Simulation summary

Crystal; Symmetry; Method; Result
GaSiCN; P3m1; hybrid DFT (HSE06); V/N 10.7 Å³ per atom
Li3YP2; P-3m1; MS2; calculated direct band gap 1.459 eV